Computed values

w-AlN, calcium–scandium complex (Ca_Al–Sc_Al), charge +1, spin 1, about Cs symmetry, nucleus: N with 4 Al at 1.86 to 1.91 Å, 2.79 Å from the atom with the most spin, mean of 2 alike
functional: PBEsol on HSE06 geometries
isotropic part of the nitrogen-14 hyperfine tensor: 1.06 MHz
¹⁴N anisotropic hyperfine constant b (A∥ = a + 2b): 2.02 MHz
¹⁴N nuclear quadrupole coupling constant: -0.13 MHz
integrated spin magnetization in the atom's Voronoi volume: 0.076 electrons

wurtzite GaN, aluminum–boron complex (Al_Ga–B_Ga), charge +1, spin 1/2, about Cs symmetry, nucleus: N with 1 Al at 1.89 Å and 3 Ga at 1.95 to 1.96 Å, 2.89 Å from the atom with the most spin
functional: r2SCAN on HSE06 geometries
remark: in a test radical the isotropic part was over 25% off the all-electron value
isotropic part of the nitrogen-14 hyperfine tensor: 5.18 MHz
¹⁴N anisotropic hyperfine constant b (A∥ = a + 2b): 2.70 MHz

c-BN, silicon–hydrogen complex (Si_B–H_i), charge +1, spin 1/2, about C3v symmetry, nucleus: N with 3 B at 1.57 Å and 1 Si at 1.70 Å, 3.32 Å from the atom with the most spin
functional: PBEsol on HSE06 geometries
remark: this charge is never the stable one
isotropic part of the nitrogen-14 hyperfine tensor: 6.17 MHz
¹⁴N anisotropic hyperfine constant b (A∥ = a + 2b): 0.40 MHz
¹⁴N nuclear quadrupole coupling constant: -0.65 MHz
integrated spin magnetization in the atom's Voronoi volume: 0.006 electrons